DFT results

At the HSE12s level, matlockite-type BaFCl in P4/nmm, No. 129 (shear strain of +2.4% between the [001] and [110] directions) shows a calculated direct band gap of 6.928 eV, an energy relative to the unstrained structure of 0.859 meV per atom and a shear stress τ of 0.492 GPa.